Computed values

- Cs2Po5 (C2/m, No. 12): PBEsol lowest zone-center optical phonon frequency (negative if imaginary) 24.36 cm-1